Calculated properties

| Formula | Symmetry | Functional | Result |
|---|---|---|---|
| potassium niobium nitride (KNbN2) | Pna21 | r²SCAN's bands fitted to HSE06's (with spin-orbit coupling) | band gap used in the calculation (HSE06 with spin-orbit coupling) 2.93 eV |
| zincospiroffite (Zn2Te3O8) | - | DD-r²SCANH with spin-orbit coupling | smallest vertical gap relative to the band gap Eg, both from DD-r2SCANH 0.08 eV |